First-principles data

1. HfZrO4 (Pc), Sb on Hf's site, polar orthorhombic phase, Hf and Zr in alternate (001) planes, charge -1, atom: O with 2 Zr at 2.09 to 2.20 Å, 1 Hf at 2.10 Å and 1 Sb at 2.56 Å, 2.6 Å from the defect: PBEsol ΔSCF on r2SCAN geometries (remark: such values missed their lab check) O 1s core-level shift relative to the same site in the perfect crystal -0.70 eV, O 1s XPS chemical shift vs. the mean of all oxygen sites in the defect-free crystal -0.47 eV
2. Si(100)-(2×1), with one H on each dimer atom, ordered monolayer of the alkene C12H7F17 (Si-H* + R-CH=CH2 → Si-CH2CH2R*, R = 1H,1H,2H,2H-perfluorodecyl), 3.38 molecules per nm², 2 per cell: optB88-vdW on rev-vdW-DF2 geometries (remark: this kind of calculation missed its lab check; such changes were mostly too negative) change in work function after coating, taken as the vacuum-level step with band bending neglected 0.67 eV
3. CH2NH2 adsorbed on Mo(110): RPBE//rev-vdW-DF2 (remark: the same calculation in rev-vdW-DF2 missed its lab check) energy of formation from CH4(g), NH3(g) and H2(g) 0.83 eV
4. WC-type MoP: r2SCAN + Boltzmann transport with electron-phonon scattering (remark: this method missed its lab check) a-axis phonon-limited resistivity at 295 K 12.2 μΩ cm, electron-phonon resistivity at 295 K along [001] 8.99 μΩ cm, phonon-limited electrical resistivity at 295 K from the direction-averaged conductivity 10.9 μΩ cm, electron mean free path λ at 295 K, from the ρλ product and the phonon-limited resistivity 10.5 nm
5. Ag adatom on suspended graphene with a V4 vacancy (a C atom plus its three nearest neighbours): HSE06+rVV10 on r2SCAN+rVV10 geometries (remark: not checked against measurements; leaving the opening costs more; this method shows no barrier at that structure) energy barrier for passing through the monolayer from its lowest-energy site -0.09 eV
6. F at the Σ11 (113)[1-10] symmetric tilt grain boundary in fcc Rh, one solute atom per 0.84 nm²: r2SCAN (remark: not checked against measurements) energy change on moving the solute from a substitutional site in bulk Rh to the free-surface site where cleavage leaves it -3.33 eV
7. amorphous SiO2 (OH/Si = 1/6, modeled as Si36O75H6), reaction Si-O + H2O → Si-OH + H-O of one molecule with one Si-O bond, at one 1.62 Å bond picked as typical, with the attacked Si bonded to 4 O, and the leaving O to 2 Si at an angle of 142° to the bond, before the molecule comes: r2SCAN+rVV10 (remark: the glass is a bond-switching model) Bader atomic charge Q of the attacked silicon centre 3.25 e, Bader charge q(O) of the leaving atom -1.64 e
8. IrO2 adsorbed on Ir(211): optB88-vdW//rev-vdW-DF2 (remark: the same calculation in rev-vdW-DF2 missed its lab check on binding energies) free energy of adsorption with harmonic vibrational contributions at 200 °C and 10 Pa -3.77 eV, free energy of adsorption with harmonic vibrational contributions at 300 °C and 10 Pa -3.48 eV, free energy of adsorption with harmonic vibrational contributions at 400 °C and 10 Pa -3.19 eV
9. LiRhSn4 (I4/mcm), r2SCAN structure: LAK ρ₀λ product along a (constant mean free path approximation) 59.7 ×10⁻¹⁶ Ω m², (ρ₀λ)_c, constant mean free path 19.1 ×10⁻¹⁶ Ω m², ρ×λ figure of merit (constant mean free path, from the isotropic average of the conductivity tensor) 34.9 ×10⁻¹⁶ Ω m²
10. α-quartz SiO2 (P3221), interstitial Ag, net spin 1 μB at charge 0 and 0 μB at charge -1, in a metastable form at charge -1: HSE06 (remark: one charge is never the lowest (negative U)) (0/−) acceptor level above the valence band 5.89 eV, (0/−) acceptor level below the conduction band 1.93 eV
11. the a fault with a vector of about [0.34 -0.32 0.29], which began as the antiphase boundary on (1 2 1) with displacement vector 1/2[1 -1 1] in CsCl-type IrAl: r2SCAN (remark: it slid to another displacement vector as it relaxed) largest interstitial void radius (void center to nearest nucleus) 1.93 Å
12. aqueous-phase reaction [Pt(H2O)4]²⁺ + C2H8N2 → [Pt(C2H8N2)(H2O)2]²⁺ + 2 H2O, ligand, in any protonation state: ethylenediamine: ωB97M-V/C-PCM//B3LYP-D4 with no outer waters (remark: the same calculation in ωB97M-V/SMD missed its lab check) base-10 logarithm of the binding constant K at 25 °C 41.2
13. monoclinic HfO2 (P21/c), F on O's site, threefold O site, charge -1, no free-carrier scattering, 1e20 defects/cm³: HSE06 (partly with r2SCAN force constants) + T-matrix and Boltzmann transport (remark: the same calculation in r2SCAN missed its lab check on dopants that give free carriers; the change in the bonds probably reaches beyond the atoms calculated; the host's anharmonic force constants fit less well than usual) average defect scattering rate of 1.5 THz phonons from mass contrast alone 0.00033 ns⁻¹, average defect scattering rate of 2 THz phonons from mass contrast alone 0.0010 ns⁻¹, average defect scattering rate of 3 THz phonons from mass contrast alone 0.0055 ns⁻¹, average defect scattering rate of 4 THz phonons from mass contrast alone 0.042 ns⁻¹, average defect scattering rate of 6 THz phonons from mass contrast alone 0.76 ns⁻¹, average defect scattering rate of 8 THz phonons from mass contrast alone 9.4 ns⁻¹
14. the gas-phase ligand exchange Pt(acac)2 + BH3 → PtH(acac) + BH2OC(CH3)(CHC(CH3)(O)), acac: acetylacetonate: PBE0-D3(BJ)//ωB97X-D3(BJ) (remark: not checked against measurements) Δ‡H at 298 K (singlet PES, referenced to separated reactants) 21.8 kJ mol⁻¹
15. surface reaction CH3C(C)CHC(CH3)CO_ads → CH3C(C)CHCCH3_ads + CO_ads over Ru(0001): harmonic transition-state theory on optB88-vdW//rev-vdW-DF2 (remark: the same calculation in rev-vdW-DF2 missed its lab check on barriers) log10 of the forward rate coefficient in s⁻¹ at 200 °C 3.2, log10 of the forward rate coefficient in s⁻¹ at 300 °C 5.0, log10 of the forward rate coefficient in s⁻¹ at 400 °C 6.3, log10 of the backward rate constant in site⁻¹ s⁻¹ at 300 °C and unit coverages 1.2
16. the Σ19 (532)[-111] symmetric tilt grain boundary in CsCl-type RhAl: PBEsol (remark: not checked against measurements) grain boundary formation energy 1.296 J/m²